[DFT-r2SCAN] orthorhombic MnCoPtNi [Imma] (remark: doubtful: it includes the strain energy of another functional's geometry): energy of mixing from Co2PtNi and Mn2PtNi in the Cmmm structure = 28.90 meV/atom